When NaCsSe [P4/nmm] is calculated with HSE, the computed band gap is 2.26 eV.
When Ga2BAs3 [Imm2] (-2% biaxial strain in the (010) plane) is calculated with LAK, the computed E_g (direct) is 1.278 eV.
We ran rSCAN on SrAl2ZrO6 [P4/mmm] and found that its computed E_g (direct) is 2.734 eV.
We ran DFT-LDA on RuCoCu₄Al₆ [P2/m] and found that its DOS within ~0.4 eV of E_F is 0.417 states/eV per atom.